Simulation summary

- AlI3* dissociation to AlI2* + I* on the CoAl(110) surface exposing both Al and Co: harmonic transition-state theory on r²SCAN+rVV10//rev-vdW-DF2 (remark: the same calculation in rev-vdW-DF2 missed its lab check on barriers; an adsorbate has partly split; it probably has a faster way to split; the slab's lower magnetic state isn't used) log10 k_fwd (s⁻¹) at 200 °C 10.4, log10 k_fwd (s⁻¹) at 300 °C 10.7, log10 k_fwd (s⁻¹) at 400 °C 11.0
- benzotriazole adsorbed on bare Ge(100), with buckled dimers (p(2×2)), 0.78 intact molecules per nm²: r²SCAN+rVV10 E_def,surf 0.14 eV, E_def(adsorbate) 0.10 eV, interaction energy (E_int) of the distorted fragments, adsorbate and surface -1.70 eV, nonlocal correlation contribution to the adsorption energy (dispersion) -0.36 eV
- AlN with an amorphous structure, one Ne atom, at the bottleneck of one cell, in a ring of 4 Al and 4 N atoms, centered 1.66 Å from the nearest atom of the unperturbed glass, shortest contact Ne–Al 2.02 Å: rev-vdW-DF2 on r²SCAN+rVV10 geometries (remark: not checked against measurements; a learned potential made the glass; bonds of the glass change) ETS − E_gas for permeation (TS: highest point of the easiest path through the glass, gas: free-gas reference state) 4.24 eV, percolation barrier for diffusion through the glass, measured from the deepest site 3.50 eV
- F on O's site in amorphous In-Ga-Zn oxide (In:Ga:Zn = 10:1:1), at an O site originally bonded to In at 2.09 Å, In at 2.15 Å, In at 2.26 Å, In at 2.42 Å: r2SCAN (remark: a learned potential made the glass; not checked against measurements; one site in one model) energy of reaction of ½F2 with the oxygen vacancy of charge 0 to give a filled site of charge +1 (Fermi level at the bottom of the conduction band, negative if energetically favourable) -4.84 eV, energy of reaction of ½F2 with the oxygen vacancy of charge +2 to give a filled site of charge +1 (Fermi level at the bottom of the conduction band, negative if energetically favourable) -4.25 eV
- β-trisilicon tetranitride, interstitial Fe atom, μ_tot(q = -1) = 3 μB, μ_tot(q = -2) = 2 μB, q = -2 in a metastable atomic configuration: HISS (remark: a real capture probably passes through an excited state; such barriers missed their lab check, and real ones can be far lower) classical e⁻ capture barrier (CCD curve crossing, q_initial = -1) 0.02 eV, Marcus electron-capture barrier, q = -1 0.01 eV
- L12 PdCu3 in Pm-3m, (111) top surface, current along [10-1], single crystal with fully diffuse surfaces: r²SCAN + a Boltzmann size-effect model (remark: not checked against measurements; its bulk resistivity comes from a calculation that missed its lab check) electrical resistivity at T = 295 K for a square cross-section interconnect line with 5 nm width 17.9 μΩ cm, electrical resistivity at T = 295 K for a square cross-section interconnect line with 10 nm width 10.5 μΩ cm, electrical resistivity at T = 295 K for a square cross-section interconnect line with 20 nm width 6.68 μΩ cm
- gas-phase dissociation Ni(PMe3) → Ni + PMe3: PBE0-D3(BJ)//ωB97X-D3(BJ) (remark: not checked against measurements; the double hybrid and the other functionals disagree; a ground state's spin is unsure) bond strength (BDE, 0 K) 1.06 eV
- pseudomorphic Pd on bare c-TaN(100): PBEsol (remark: the same calculation in r2SCAN+rVV10 missed its lab check on wetting; depends on the slab's thickness, as the crystal is unstable; a layer relaxed to another structure in this method; includes a change of the substrate itself; a form with a torn or sheared substrate is lower; a soft, vacancy-free slab, unlike the real crystal; the slab's layers can slide, which moves energies by 0.2 eV) energy change per atom on transferring metal from its unstrained bulk to monolayer 2 -0.02 eV